* ordered Mg0.5Zn0.5O [Cm]: PBE+D3(BJ) (remark: doubtful: it includes the strain energy of another functional's geometry) energy relative to the Cm order with 56% unlike pairs 0.700 meV/atom